Computed values

SrLaMgIn (P4mm)
functional: r²SCAN
real relative permittivity (n² − k²) at 633 nm: -5.8
dielectric loss factor ε″ at 633 nm wavelength: 17

La3Co7Pt2 (R-3m)
functional: r²SCAN
volume per atom: 17 Å3/atom

C12H12CuN4O4 (C2/c)
functional: r2SCAN+rVV10
elastic stiffness C46: -5.9 GPa

ScZr2Ni9 (P4/mmm)
functional: r²SCAN
average interband contribution to Im(ε) in the 800–2500 nm range: 15

La4OS4Cl2 (Cmc21)
functional: HSE06
calculated smallest direct band-gap energy Eg,dir: 3.91 eV
calculated energy gap including spin-orbit interaction: 3.87 eV

Ba3Pd3Pt (C2/m)
functional: r²SCAN
NN Pd–Pd separation: 2.63 Å
first-neighbor distance r(Pd–Pt): 2.69 Å
first-neighbor distance r(Ba–Pd): 3.10 Å

PrGdAg2O4 (P-3m1)
functional: r2SCAN shifted to the HSE06 gap
static refractive index n(0): 2.09
high-frequency dielectric constant: 4.35
index of refraction at 589 nm: 2.16
double refraction at long wavelengths: 0.070
birefringence at 589 nm: 0.091
νd: 19

Y3ZrAl8 (P3m1)
functional: r²SCAN
absorption cross section per unit volume of a small sphere in water from 400 to 700 nm: 11 μm²/μm³
absorption cross section per unit volume of a small sphere in water from 700 to 1350 nm: 4.7 μm²/μm³